DFT results

Q: What does PBEsol give for orthorhombic La$_{3}$ReO$_{8}$ (space group No. 63) ([010]–[100] shear strain: +1.12%)?
A: The strain energy per atom is 0.381 meV/atom and the shear stress τ is 0.834 GPa.

Task: estimate the rigid-ion Morse (force field) result for tetragonal barium titanium oxide (uniaxially strained by -3% along [001]) (remark: doubtful).
Answer: strain energy per atom 5.209 meV/atom and σ (uniaxial, tension positive) -4.457 GPa

Q: What does MACE-MPA-0 (machine-learned potential) give for tetragonal MnFePd (space group No. 107) ([001]–[100] shear strain: +3.6%)?
A: The strain energy per atom is 5.029 meV/atom and the shear stress τ is 3.239 GPa.

Q: What does GFN1-xTB (tight binding) give for BN (space group F-43m) (-1.5% biaxial strain in the (111) plane)?
A: The strain energy per atom is 8.993 meV/atom and the mean in-plane stress σ$_{∥}$ (positive = tensile) is -16.82 GPa.

Task: estimate the Stillinger-Weber (force field) result for orthorhombic ordered CdS$_{0.25}$Se$_{0.5}$Te$_{0.25}$ (space group No. 25) (uniaxially strained by +2% along [010], zero transverse strain).
Answer: strain energy per atom 3.059 meV/atom and σ (uniaxial, tension positive) 1.718 GPa

Q: What does PET-MAD-S 1.6 (machine-learned potential) give for a two-dimensional crystal of HfNbSe$_{4}$ (uniaxial strain of -0.5% in the sheet plane, transverse to the shortest primitive vector)?
A: The strain energy per atom is 0.199 meV/atom and the uniaxial membrane stress (negative in compression) is -0.322 N/m.

Task: estimate the PBEsol result for monoclinic GaAlO$_{3}$ (+1.5% (001) biaxial strain).
Answer: strain energy per atom 4.805 meV/atom

Q: What does CHGNet 0.3.0 (machine-learned potential) give for TlCu2TaS4 (space group Ama2) (+2.4% biaxial strain in the (001) plane, other dimensions held)?
A: The strain energy per atom is 2.291 meV/atom and the mean in-plane stress σ$_{∥}$ (positive = tensile) is 0.546 GPa.

Task: estimate the PET-OMAD-S (machine-learned potential) result for orthorhombic Ag$_{3}$Sb (space group No. 25) (+1% (001) biaxial strain).
Answer: strain energy per atom 0.885 meV/atom and mean in-plane stress σ$_{∥}$ (positive = tensile) 0.738 GPa

Q: What does PET-MAD-S 1.6 (machine-learned potential) give for orthorhombic Ta$_{2}$O$_{5}$ (tantalum(V) oxide) (space group No. 65) (+1.5% (001) biaxial strain)?
A: The strain energy per atom is 10.01 meV/atom and the mean in-plane stress σ$_{∥}$ (positive = tensile) is 7.553 GPa.

Task: estimate the PBE result for 4H-germanium (+1% (0001) biaxial strain).
Answer: strain energy per atom 1.765 meV/atom and mean in-plane stress σ$_{∥}$ (positive = tensile) 1.269 GPa

Task: estimate the r²SCAN+D3(BJ)-ATM result for Ba3SnTi2O9 (space group P4/mmm) (-0.5% biaxial strain in the (100) plane).
Answer: strain energy per atom 0.714 meV/atom and mean in-plane stress σ$_{∥}$ (positive = tensile) -1.775 GPa